Computed values

Crystal	Space group	System	Method	Density of states within about 0.2 eV of the Fermi level [states/eV per atom]
Ta3Mo5	I4mm	(100) surface, 9.0 Å film	HSE	0.552